DFT results

| Crystal | Space group | System | Functional | Voronoi spin population of the atom [electrons] |
|---|---|---|---|---|
| diamond cubic Si | Fd-3m | N on Si's site next to a vacancy of Si, charge 0, spin 1/2, about Cs symmetry, nucleus: Si with 4 Si at 2.36 Å, 3.8 Å from the atom with the most spin | r2SCAN on HSE06 geometries | 0.037 |